## TaLi5O5 in C2/m, point defect Co_Li, 4i Wyckoff site with reduced coordinates (0.29, 0, 0.15)
r2SCAN with HSE06 band edges results
(+4/+3) defect level above the top of the valence band: 0.46 eV

## Zn6Au3Ba2 in P-62m
DFT-r2SCAN results
Vzz(Au): 21.0 ×10²¹ V/m²
asymmetry parameter of the electric field gradient at Au: 0.84

## ZnFeSrP in P4/nmm
r2SCAN + SOC results
Fe orbital moment for magnetization along [1 −1 0]: 0.057 μ_B
Fe orbital magnetic moment (spin quantization axis along c): 0.050 μ_B

## Cu2IrY8 in C2/m
DFT-r2SCAN results
Vzz(Ir): 11.1 ×10²¹ V/m²
asymmetry parameter of the electric field gradient at Ir: 0.49
magnitude of the Ir quadrupole coupling constant: 219 MHz
highest Ir NQR frequency: 114 MHz

## GaZn2Au4Sr2 in I4/mmm
DFT-r2SCAN results
Vzz(Au): -27.1 ×10²¹ V/m²
asymmetry parameter of the electric field gradient at Au: 0.12

## SnBeCu2S4 in I-42m, point defect Cu_Be
DFT-HSE06 results
(0/-1) defect level above the top of the valence band: 0.25 eV
(0/-1) defect level below the bottom of the conduction band: 0.91 eV

## barium digermanate (BaGe2O5) in Cmce, point defect Cl_O, Wyckoff 8e, fractional coordinates (0.25, 0.25, 0.25), defect formation energy minimized over allowed chemical potentials
r2SCAN with HSE06 band edges results
E_f(q = +1, EF = E_VBM): -0.52 eV

## a-Y40O60, point defect Ni_i, ⟨…⟩ over sites
DFT-r2SCAN results
remark: the same calculation in HSE06 failed its lab check; a learned potential made the glass
(+4/+3) defect level above the top of the valence band: -0.14 eV
(+4/+2) defect level above the top of the valence band: 0.14 eV

## ordered RbZnAs0.5P0.5 in P-6m2, point defect As_Zn, Wyckoff position 1c at (1/3, 2/3, 0)
DFT-HSE06 results
remark: further charges may be stable
(0/-1) defect level above the top of the valence band: 0.96 eV
(0/-1) defect level below the bottom of the conduction band: 0.22 eV

## Au2CuTi in Pmmm
DFT-r2SCAN results
magnetic moment: 0.00 μ_B/atom

## Sr3Au2In3 in Cmcm
DFT-r2SCAN results
Vzz(Au): 19.9 ×10²¹ V/m²
asymmetry parameter of the electric field gradient at Au: 0.12
magnitude of the Au quadrupole coupling constant: 264 MHz
highest Au NQR frequency: 132 MHz

## IrTa2Se6 in C2/m
r2SCAN+rVV10 results
Vzz(Ir): 8.36 ×10²¹ V/m²
asymmetry parameter of the electric field gradient at Ir: 0.45
magnitude of the Ir quadrupole coupling constant: 165 MHz
highest Ir NQR frequency: 85.2 MHz